Computed values

We ran r²SCAN on r²SCAN+rVV10 geometries on a free-standing (-111) film of 5 cation layers cut from monoclinic (P21/c) HfO2 (with 1 NH3 taken up on each face per 44 Å² cell) (remark: not checked against measurements; sensitive to the arrangement of H) and found that its magnitude of the vacuum-level step across the film is 0.00 eV.
We ran r²SCAN+rVV10 on a free-standing ZrO2 slab (parent phase: non-polar orthorhombic Pbcn, orientation: (111), cation layers: 5) (hkl in the 5.0 × 5.6 × 5.2 Å cell setting, 1 HF/48 Å² adsorbed on each face) (remark: not checked against measurements; the Pbcn crystal isn't quite a minimum; it may have no barrier to the lower form; sensitive to the arrangement of H; only metastable) and found that its magnitude of the vacuum-level step across the film is 0.00 eV and its ionisation energy minus that of the adsorbate-free film (taken from the bulk valence band edge, mean of both sides) is 0.40 eV.